Computed values

Calculations on (SH)_Se in free-standing monolayer 2H-MoSe$_2$ with dielectric-dependent range-separated hybrid r2SCAN (remark: a charge is only barely stable; such values missed their lab check) yield a transition level above valence band (0/-1) of 2.30 eV, a transition level below conduction band (0/-1) of 0.14 eV and a transition level relative to the vacuum level (0/-1) of -3.69 eV.
Calculations on interstitial Si in InAlP2 (P-4m2) with r2SCAN with HSE06 band edges (remark: a lower state may be missing; an unsure finite-size correction; a charge may not be stable) yield a transition level above valence band (+3/+2) of 0.32 eV and a transition level below conduction band (+3/+2) of 1.95 eV.
With HSE06 hybrid DFT, we obtain for interstitial Ag in Zn2SnO4 (P4122) (remark: a lower state may be missing; less sure for a partly filled d or f shell; a charge may not be stable; the host's gap may be too narrow; this method missed its lab check) a transition level above valence band (+2/+1) of 0.87 eV and a transition level below conduction band (+2/+1) of 2.44 eV.
Calculations on Zr on La's site next to interstitial H in hexagonal La2O3 (P-3m1) (in its lowest form at each charge) with DD-r2SCAN (remark: not checked against measurements) yield a transition level above valence band (+2/0) of 3.79 eV, a pressure coefficient of the transition level's height above the valence band (+2/0) of -4 meV/GPa and a pressure coefficient of the transition level's depth below the conduction band (+2/0) of 7 meV/GPa.
Calculations on Ni interstitial in a-MgSiO$_3$ (mean over cells' lowest sites) with r2SCAN+rVV10 on r2SCAN geometries (remark: not checked against measurements; a learned potential made the glass; charge or spin leaves the guest in some cells; inside a band) yield a transition level above valence band (+3/+2) of -0.83 eV.
With G0W0 from r2SCAN + r2SCAN relaxation energies, we obtain for the point defect Au$_{i}$ in LiNbO3-type lithium metatantalate (remark: a lower state may be missing; spin-orbit coupling matters here, and is left out; less sure for a partly filled d or f shell; a charge may not be stable; the host's gap is unsure; the guest may have taken a host atom's site; not converged with the cell's size; not checked against measurements) a transition level above valence band (+2/+1) of 2.19 eV.
With DD-r2SCAN, we obtain for the point defect S$_{O}$ in ordered Hf$_{0.5}$Zr$_{0.5}$O$_2$ (Pc, monoclinic) (on the O site with 2 Hf + 1 Zr neighbours at a mean 2.11 Å, net spin 1 μB at charge +3 and 0 μB at charge +2, in a metastable form at charge +2) (remark: one charge is never the lowest (negative U)) a transition level above valence band (+3/+2) of 1.18 eV and a transition level below conduction band (+3/+2) of 5.15 eV.
Calculations on Bi on S's site in wurtzite CdS (P63mc) with r2SCAN+rVV10 with HSE06 band edges (remark: spin-orbit coupling matters here, and is left out; this method missed its lab check) yield a transition level above valence band (+1/0) of 0.94 eV, a transition level below conduction band (+1/0) of 1.29 eV, a transition level above valence band (0/-1) of 1.46 eV and a transition level below conduction band (0/-1) of 0.77 eV.
Calculations on the point defect Pd$_{i}$ in sphalerite zinc monoselenide with G0W0 from r2SCAN + r2SCAN relaxation energies (remark: a lower state may be missing; less sure for a partly filled d or f shell; the host's gap may be too narrow; not converged with the cell's size; not checked against measurements) yield a transition level above valence band (+1/0) of 0.92 eV.
With HISS, we obtain for Tc on Al's site in α-Al2O3 (R-3c) (net spin 1 μB at charge +3 and 2 μB at charge +2) (remark: this method missed its lab check) a transition level above valence band (+3/+2) of 0.47 eV and a transition level below conduction band (+3/+2) of 8.97 eV.
Calculations on the point defect Pt$_{i}$ in zinc-blende cadmium(II) telluride (F$\bar{4}$3m, cubic) with HSE06 hybrid DFT (remark: a lower state may be missing; spin-orbit coupling matters here, and is left out; less sure for a partly filled d or f shell; this method missed its lab check) yield a transition level above valence band (+1/0) of 0.39 eV and a transition level below conduction band (+1/0) of 1.19 eV.
With DD-r2SCAN, we obtain for the (F$_{i}$–Mg$_{Si}$) defect complex in 4H-carborundum (on the hexagonal site of Si, net spin 1 μB at charge -2 and 0 μB at charge -3) (remark: one charge is never the lowest (negative U); the pair isn't bound at some charges) a transition level above valence band (-2/-3) of 2.30 eV and a transition level below conduction band (-2/-3) of 1.21 eV.
With G0W0 from r2SCAN + r2SCAN relaxation energies, we obtain for the point defect W$_{i}$ in Al$_7$BN$_8$ (Cm, monoclinic) (an ordered alloy) (remark: a lower state may be missing; spin-orbit coupling matters here, and is left out; less sure for a partly filled d or f shell; the host's gap may be too narrow; not converged with the cell's size; not checked against measurements) a transition level above valence band (+1/0) of 2.64 eV and a transition level above valence band (0/-1) of 4.78 eV.
Calculations on the point defect Bi$_{Se}$ in gamma-indium(II) selenide (on the 3a site with 3 In neighbours at a mean 2.65 Å) with r2SCAN+rVV10 with HSE06 band edges (remark: spin-orbit coupling matters here, and is left out; this method missed its lab check) yield a transition level above valence band (0/-1) of 0.11 eV and a transition level below conduction band (0/-1) of 1.05 eV.
With HSE06 hybrid DFT, we obtain for the (V$_{O}$–C$_{O}$) defect complex in beta-gallium sesquioxide (C2/m, monoclinic) (on the O site with 4 Ga neighbours at a mean 2.01 Å and the O site with 3 Ga neighbours at a mean 1.87 Å, net spin 0 μB at charge +2 and 1 μB at charge +1, in a metastable form at charge +1) (remark: one charge is never the lowest (negative U)) a transition level above valence band (+2/+1) of 3.46 eV and a transition level below conduction band (+2/+1) of 0.75 eV.
With DD-r2SCAN, we obtain for the point defect Tc$_{Mg}$ in rock-salt magnesium monoxide (net spin 2 μB at charge +1 and 1 μB at charge 0) a transition level above valence band (+1/0) of 5.23 eV and a transition level below conduction band (+1/0) of 3.39 eV.